Calculations on LaCaRbCl6 (P-31c) with r²SCAN+rVV10 yield a Ca quadrupolar coupling constant C_Q (absolute value) of 0.149 MHz, a highest Ca NQR frequency of 0.032 MHz, an electric field gradient (EFG) V_zz at lanthanum nuclei of 3.01 ×10²¹ V/m², an EFG asymmetry parameter η at the La site of 0.00, a La quadrupolar coupling constant C_Q (absolute value) of 15.0 MHz and a highest La NQR frequency of 3.21 MHz.